DFT results

At the RPBE on r²SCAN geometries level, vanadium diffusion by exchange with a vacancy in N3Nb4 (#139) (Nb-site substitutional–vacancy pair, vacancy also on the Nb site) (remark: not checked against measurements) shows a solute–vacancy binding energy (positive = attractive) of -0.02 eV.

According to RPBE on r²SCAN geometries, scandium diffusion by exchange with a vacancy in ZrSi2 (zirconium disilicide) (#63) (substitutional on the Zr site, bound to V_Zr, lattice parameters c < a < b) (remark: not checked against measurements) has a solute–vacancy binding energy (positive = attractive) of -0.07 eV.